One H2O molecule in densified a-SiO₂ (bottleneck geometry for a single cell: centre to nearest atom of the empty glass 2.01 Å, ring composition 10 Si and 10 O, shortest guest–glass separation H···O 1.87 Å) was studied in transition-state theory on r²SCAN+rVV10 (remark: not checked against measurements; the glass is a bond-switching model; may hold only below about 10^5 Pa; a lower path may be missing; uncertain by an order of magnitude or more; a real film may be far more permeable), where its log₁₀ gas permeability in mol·m/(m²·s·Pa), that cell, dilute limit, 25 °C equals -26.8.